Computed values

Calculations on a neutral missing Si atom (v_Si) in Si2 Ta1 Ti1 (P-6m2, No. 187) (36-atom cell) with optB88-vdW yield a D(E) averaged from about 0.4 eV below to about 0.4 eV above E_F of 0.585 states/eV per atom.
Calculations on B substituting for C in Ti3AlC2 (P63/mmc) (25% B) with GGA-PBE yield a D(E) averaged from about 0.4 eV below to about 0.4 eV above E_F of 0.459 states/eV per atom.
Calculations on Au4 Cd1 Zn3 (R-3m, No. 166) with WC yield a D(E) averaged from about 0.4 eV below to about 0.4 eV above E_F of 0.301 states/eV per atom.
With rVV10, we obtain for a neutral missing Sb atom (v_Sb) (8-fold site) in Ag1 Sb3 Ta2 (P-4m2, No. 115) (24-atom cell) a D(E) averaged from about 0.4 eV below to about 0.4 eV above E_F of 0.654 states/eV per atom.